Calculations on the gas-phase reaction Hf(NMe2)4 → HfH(NMe2)3 + MeN=CH2 with PBE0-D3(BJ) yield a size of the imaginary frequency along the reaction coordinate at the transition state of 119 cm⁻¹, an interatomic distance between carbon and hydrogen in the transition state, for the bond that breaks of 2.121 Å, an interatomic distance between hafnium and nitrogen in the transition state, for the bond that breaks of 2.465 Å and an interatomic distance between hafnium and hydrogen in the transition state, for the bond that forms of 1.937 Å.

Calculations on the gas-phase reaction AsH2(NiPr2) → AsH + HNiPr2 with PBE0-D3(BJ) yield a size of the imaginary frequency along the reaction coordinate at the transition state of 1492 cm⁻¹, an interatomic distance between arsenic and hydrogen in the transition state, for the bond that breaks of 1.633 Å, an interatomic distance between arsenic and nitrogen in the transition state, for the bond that breaks of 2.028 Å and an interatomic distance between nitrogen and hydrogen in the transition state, for the bond that forms of 1.410 Å.

Calculations on the gas-phase reaction Ta(NtBu)(NEt2)3 + SiH4 → Ta(NtBu)H(NEt2)2 + SiH3(NEt2) with ωB97M-V yield a size of the imaginary frequency along the reaction coordinate at the transition state of 206 cm⁻¹, an interatomic distance between silicon and hydrogen in the transition state, for the bond that breaks of 1.620 Å, an interatomic distance between tantalum and nitrogen in the transition state, for the bond that breaks of 2.183 Å, an interatomic distance between tantalum and hydrogen in the transition state, for the bond that forms of 2.031 Å and an interatomic distance between nitrogen and silicon in the transition state, for the bond that forms of 2.003 Å.

Calculations on the gas-phase reaction Ti(OMe)4 + H2S → Ti(OMe)3(SH) + MeOH with PBE0-D3(BJ) yield a size of the imaginary frequency along the reaction coordinate at the transition state of 849 cm⁻¹, an interatomic distance between sulfur and hydrogen in the transition state, for the bond that breaks of 1.585 Å, an interatomic distance between titanium and oxygen in the transition state, for the bond that breaks of 1.958 Å, an interatomic distance between oxygen and hydrogen in the transition state, for the bond that forms of 1.248 Å and an interatomic distance between titanium and sulfur in the transition state, for the bond that forms of 2.877 Å.

Calculations on the gas-phase reaction Ni(acac)2 + H2 → NiH(acac) + Hacac (acac: acetylacetonato) with PBE0-D3(BJ) (remark: a ground state's spin is unsure) yield a size of the imaginary frequency along the reaction coordinate at the transition state of 423 cm⁻¹, a H···H separation in the TS geometry for the bond undergoing cleavage of 0.886 Å, an interatomic distance between nickel and oxygen in the transition state, for the bond that breaks of 2.766 Å, an interatomic distance between oxygen and hydrogen in the transition state, for the bond that forms of 1.470 Å and an interatomic distance between nickel and hydrogen in the transition state, for the bond that forms of 1.590 Å.

Calculations on the gas-phase reaction Ti(OtBu)4 + H2 → TiH(OtBu)3 + tBuOH with PBE0-D3(BJ) yield a size of the imaginary frequency along the reaction coordinate at the transition state of 1128 cm⁻¹, a H···H separation in the TS geometry for the bond undergoing cleavage of 1.012 Å, an interatomic distance between titanium and oxygen in the transition state, for the bond that breaks of 2.049 Å, an interatomic distance between oxygen and hydrogen in the transition state, for the bond that forms of 1.229 Å and an interatomic distance between titanium and hydrogen in the transition state, for the bond that forms of 1.944 Å.

Calculations on the gas-phase reaction Rh(hfac)(C2H4)2 + H2 → RhH(C2H4)2 + Hhfac (hfac: hexafluoroacetylacetonato) with PBE0-D3(BJ) yield a size of the imaginary frequency along the reaction coordinate at the transition state of 958 cm⁻¹, a H···H separation in the TS geometry for the bond undergoing cleavage of 1.031 Å, an interatomic distance between rhodium and oxygen in the transition state, for the bond that breaks of 3.068 Å, an interatomic distance between oxygen and hydrogen in the transition state, for the bond that forms of 1.245 Å and an interatomic distance between rhodium and hydrogen in the transition state, for the bond that forms of 1.658 Å.

With PBE0-D3(BJ), we obtain for the gas-phase reaction Mg(OiPr)2 + H2O → Mg(OH)(OiPr) + iPrOH a size of the imaginary frequency along the reaction coordinate at the transition state of 808 cm⁻¹, an interatomic distance between oxygen and hydrogen in the transition state, for the bond that breaks of 1.192 Å, an interatomic distance between magnesium and oxygen in the transition state, for the bond that breaks of 1.933 Å, an interatomic distance between oxygen and hydrogen in the transition state, for the bond that forms of 1.238 Å and an interatomic distance between magnesium and oxygen in the transition state, for the bond that forms of 1.964 Å.

With PBE0-D3(BJ), we obtain for the gas-phase reaction GeMe3(O2CH) → GeHMe3 + CO2 a size of the imaginary frequency along the reaction coordinate at the transition state of 426 cm⁻¹, an interatomic distance between carbon and hydrogen in the transition state, for the bond that breaks of 1.271 Å, an interatomic distance between germanium and oxygen in the transition state, for the bond that breaks of 2.330 Å and an interatomic distance between germanium and hydrogen in the transition state, for the bond that forms of 1.842 Å.

Calculations on the gas-phase reaction Hf(NiPr2)4 → HfH(NiPr2)3 + iPrN=CMe2 with ωB97M-V yield a size of the imaginary frequency along the reaction coordinate at the transition state of 102 cm⁻¹, an interatomic distance between carbon and hydrogen in the transition state, for the bond that breaks of 2.067 Å, an interatomic distance between hafnium and nitrogen in the transition state, for the bond that breaks of 2.499 Å and an interatomic distance between hafnium and hydrogen in the transition state, for the bond that forms of 1.894 Å.

Calculations on the gas-phase reaction ZrCp2Me2 + NH3 → ZrCpMe2(NH2) + CpH with PBE0-D3(BJ) yield a size of the imaginary frequency along the reaction coordinate at the transition state of 765 cm⁻¹, an interatomic distance between nitrogen and hydrogen in the transition state, for the bond that breaks of 1.531 Å, an interatomic distance between zirconium and carbon in the transition state, for the bond that breaks of 3.785 Å, an interatomic distance between carbon and hydrogen in the transition state, for the bond that forms of 1.263 Å and an interatomic distance between zirconium and nitrogen in the transition state, for the bond that forms of 2.165 Å.

With ωB97M-V, we obtain for the gas-phase reaction AlMe2Cl + H2O → AlMe2(OH) + HCl a size of the imaginary frequency along the reaction coordinate at the transition state of 162 cm⁻¹, an interatomic distance between oxygen and hydrogen in the transition state, for the bond that breaks of 1.609 Å, an interatomic distance between aluminum and chlorine in the transition state, for the bond that breaks of 2.668 Å, an interatomic distance between chlorine and hydrogen in the transition state, for the bond that forms of 1.358 Å and an interatomic distance between aluminum and oxygen in the transition state, for the bond that forms of 1.776 Å.

Calculations on the gas-phase reaction CoCp2 → Co + [CH]1[CH][CH][CH]([CH]2[CH][CH][CH][CH]2)[CH]1 with PBE0-D3(BJ) (remark: a ground state's spin is unsure; a bond opens before this saddle, over an unknown barrier) yield a size of the transition state's single imaginary frequency of 504 cm⁻¹, a shortest Co-C distance in the transition state (breaking bond) of 2.266 Å, a longest Co-C distance in the transition state (breaking bond) of 2.595 Å and a C···C distance in the TS, forming bond of 1.948 Å.

Calculations on the gas-phase reaction AsCl3 + NH3 → AsCl2(NH2) + HCl with PBE0-D3(BJ) yield a size of the imaginary frequency along the reaction coordinate at the transition state of 577 cm⁻¹, an interatomic distance between nitrogen and hydrogen in the transition state, for the bond that breaks of 1.309 Å, an interatomic distance between arsenic and chlorine in the transition state, for the bond that breaks of 3.121 Å, an interatomic distance between chlorine and hydrogen in the transition state, for the bond that forms of 1.520 Å and an interatomic distance between arsenic and nitrogen in the transition state, for the bond that forms of 1.914 Å.

Calculations on the gas-phase reaction GeH3Br → GeH2 + HBr with ωB97M-V yield a size of the imaginary frequency along the reaction coordinate at the transition state of 789 cm⁻¹, an interatomic distance between germanium and hydrogen in the transition state, for the bond that breaks of 1.716 Å, an interatomic distance between germanium and bromine in the transition state, for the bond that breaks of 2.723 Å and an interatomic distance between bromine and hydrogen in the transition state, for the bond that forms of 1.662 Å.

Calculations on the gas-phase reaction NbI5 + NH3 → NbI4(NH2) + HI with ωB97M-V yield a size of the imaginary frequency along the reaction coordinate at the transition state of 875 cm⁻¹, an interatomic distance between nitrogen and hydrogen in the transition state, for the bond that breaks of 1.503 Å, an interatomic distance between niobium and iodine in the transition state, for the bond that breaks of 3.695 Å, an interatomic distance between iodine and hydrogen in the transition state, for the bond that forms of 1.770 Å and an interatomic distance between niobium and nitrogen in the transition state, for the bond that forms of 2.066 Å.

Calculations on the gas-phase reaction SiEtCl3 → SiHCl3 + C2H4 with PBE0-D3(BJ) yield a size of the imaginary frequency along the reaction coordinate at the transition state of 410 cm⁻¹, an interatomic distance between carbon and hydrogen in the transition state, for the bond that breaks of 1.878 Å, an interatomic distance between silicon and carbon in the transition state, for the bond that breaks of 2.140 Å and an interatomic distance between silicon and hydrogen in the transition state, for the bond that forms of 1.535 Å.

With PBE0-D3(BJ), we obtain for the gas-phase reaction SiH3(NSi2H6) + HF → SiH3F + disilazane (NSi2H6: disilylamido) a size of the imaginary frequency along the reaction coordinate at the transition state of 640 cm⁻¹, an interatomic distance between fluorine and hydrogen in the transition state, for the bond that breaks of 1.270 Å, an interatomic distance between silicon and nitrogen in the transition state, for the bond that breaks of 1.873 Å, an interatomic distance between nitrogen and hydrogen in the transition state, for the bond that forms of 1.168 Å and an interatomic distance between silicon and fluorine in the transition state, for the bond that forms of 2.083 Å.

With PBE0-D3(BJ), we obtain for the gas-phase reaction SeHPh → Se + C6H6 a size of the imaginary frequency along the reaction coordinate at the transition state of 234 cm⁻¹, an interatomic distance between selenium and hydrogen in the transition state, for the bond that breaks of 2.059 Å, an interatomic distance between selenium and carbon in the transition state, for the bond that breaks of 2.182 Å and an interatomic distance between carbon and hydrogen in the transition state, for the bond that forms of 1.112 Å.

Calculations on the gas-phase reaction InH2(OSiMe3) → InH + SiMe3(OH) with PBE0-D3(BJ) yield a size of the imaginary frequency along the reaction coordinate at the transition state of 1360 cm⁻¹, an interatomic distance between indium and hydrogen in the transition state, for the bond that breaks of 1.758 Å, an interatomic distance between indium and oxygen in the transition state, for the bond that breaks of 2.187 Å and an interatomic distance between oxygen and hydrogen in the transition state, for the bond that forms of 1.491 Å.

Calculations on the gas-phase reaction NiCp2 + H2O → NiCp(OH) + CpH with PBE0-D3(BJ) yield a size of the imaginary frequency along the reaction coordinate at the transition state of 887 cm⁻¹, an interatomic distance between oxygen and hydrogen in the transition state, for the bond that breaks of 1.366 Å, an interatomic distance between nickel and carbon in the transition state, for the bond that breaks of 3.162 Å, an interatomic distance between carbon and hydrogen in the transition state, for the bond that forms of 1.277 Å and an interatomic distance between nickel and oxygen in the transition state, for the bond that forms of 1.890 Å.

Calculations on the gas-phase reaction WO2HBr → WO2 + HBr with PBE0-D3(BJ) yield a size of the imaginary frequency along the reaction coordinate at the transition state of 465 cm⁻¹, an interatomic distance between tungsten and hydrogen in the transition state, for the bond that breaks of 2.804 Å, an interatomic distance between tungsten and bromine in the transition state, for the bond that breaks of 2.707 Å and an interatomic distance between bromine and hydrogen in the transition state, for the bond that forms of 1.449 Å.

Calculations on the gas-phase reaction WO2Br2 + NH3 → WO2Br(NH2) + HBr with PBE0-D3(BJ) yield a size of the imaginary frequency along the reaction coordinate at the transition state of 591 cm⁻¹, an interatomic distance between nitrogen and hydrogen in the transition state, for the bond that breaks of 1.389 Å, an interatomic distance between tungsten and bromine in the transition state, for the bond that breaks of 3.462 Å, an interatomic distance between bromine and hydrogen in the transition state, for the bond that forms of 1.611 Å and an interatomic distance between tungsten and nitrogen in the transition state, for the bond that forms of 2.029 Å.

With PBE0-D3(BJ), we obtain for the gas-phase reaction Hdmap → CH3CHCHN(CH3)CH3 + H2O (Hdmap: 1-dimethylamino-2-propanol) a size of the transition state's single imaginary frequency of 2001 cm⁻¹, a C-H separation at the saddle point for the dissociating bond of 1.383 Å, a C-O separation at the saddle point for the dissociating bond of 1.918 Å and an O-H separation at the saddle point for the nascent bond of 1.275 Å.